DFT results

Ru in an interstitial position (Ru_i) in GeAsSe in Pnna, No. 52 was studied in r2SCAN+rVV10 (remark: the guest may have taken a host atom's site), where its Bader charge of the Ru atom (defect charge -2) equals -0.11 e.